Simulation summary

orthorhombic GeS(100)/zinc-blende AlSb(110) interface by r²SCAN+rVV10 → interface separation energy 0.312 J m⁻², minimum distance across the interface d<sub>min</sub> 2.32 angstrom, interface dipole -0.733 eV